Computed values

We ran DFT (PBEsol) on L12 MnNi3 and found that its enthalpy of formation is -0.09 eV atom⁻¹.

We ran DFT (PBE) on WTiHf2Si8 (space group C222) and found that its enthalpy of formation is -0.44 eV atom⁻¹.

We ran r2SCAN meta-GGA on TaLaP2Cl2 (space group R-3m) (remark: doubtful: it includes the strain energy of another functional's geometry) and found that its enthalpy of formation is -0.87 eV atom⁻¹.

When GaAl2As3 (space group I-4m2) is calculated with PBE+D3, the enthalpy of formation is -0.44 eV atom⁻¹.

We ran PBE+D3(BJ) on InB5P6 (space group Amm2) and found that its enthalpy of formation is 0.29 eV atom⁻¹.

We ran MACE-MPA-0 (machine-learned potential) on RuNbCN (space group P3m1) and found that its enthalpy of formation is -0.13 eV atom⁻¹.

We ran r2SCAN meta-GGA on CdMg2Ge3O6 (space group Cm) and found that its enthalpy of formation is -1.72 eV atom⁻¹.

When NiCo2HfSi4 (space group Pm) is calculated with DFT (PBEsol), the enthalpy of formation is -0.51 eV atom⁻¹.

When BiTlCs2I6 (space group Fm-3m) is calculated with DFT-LDA (remark: doubtful: it includes the strain energy of another functional's geometry), the enthalpy of formation is -1.18 eV atom⁻¹.

When lanthanum aluminate (space group P3m1) is calculated with DFT (PBE), the enthalpy of formation is -2.74 eV atom⁻¹. Experiment gives LaAlO3 (perovskite, R-3c) a formation enthalpy of -1801.6 kJ/mol (298 K).

When Al5P3AsSb (space group R3m) is calculated with DFT-LDA (remark: doubtful: it includes the strain energy of another functional's geometry), the enthalpy of formation is -0.44 eV atom⁻¹.

We ran r2SCAN meta-GGA on Al2BiAs (space group P-4m2) and found that its enthalpy of formation is -0.25 eV atom⁻¹.

When LiRbSO (space group P3m1) is calculated with DFT (PBE), the enthalpy of formation is -0.97 eV atom⁻¹.

We ran r2SCAN meta-GGA on TiWCSi (space group R3m) and found that its enthalpy of formation is -0.35 eV atom⁻¹.

We ran revPBE on Al3RhRu5Ti3 (space group P4mm) (remark: doubtful: it includes the strain energy of another functional's geometry) and found that its enthalpy of formation is -0.78 eV atom⁻¹.

We ran DFT (PBEsol) on In2Na (space group I4/mmm) and found that its enthalpy of formation is -0.12 eV atom⁻¹.

When AgIr3 (space group Cmmm) is calculated with MACE-MPA-0 (machine-learned potential), the enthalpy of formation is 0.36 eV atom⁻¹.

We ran PBE+U on In11Ni2Fe4Gd5 (space group Cmmm) and found that its enthalpy of formation is -0.24 eV atom⁻¹.

We ran r2SCAN meta-GGA on zinc metasilicate (space group Ibam) (relaxed from C2/c) (remark: doubtful: it includes the strain energy of another functional's geometry) and found that its enthalpy of formation is -2.48 eV atom⁻¹. Experiment gives ZnSiO3 (phase not stated) a formation enthalpy of -294.6 kcal/mol (298 K).

When Ag2SrAs2 (space group P4/nmm) is calculated with DFT (PBEsol), the enthalpy of formation is -0.46 eV atom⁻¹.

When TiSi3O8 (space group P3m1) is calculated with revPBE (remark: doubtful: it includes the strain energy of another functional's geometry), the enthalpy of formation is -2.71 eV atom⁻¹.

We ran PBE+D3 on Zn3CdS3Se (space group R3m) (remark: doubtful: it includes the strain energy of another functional's geometry) and found that its enthalpy of formation is -0.79 eV atom⁻¹.

When Co3PdSi8 (space group C2/m) is calculated with DFT (PBEsol), the enthalpy of formation is -0.52 eV atom⁻¹.

When CuW3 (space group P2/m) is calculated with SCAN (remark: doubtful: it includes the strain energy of another functional's geometry), the enthalpy of formation is 0.33 eV atom⁻¹.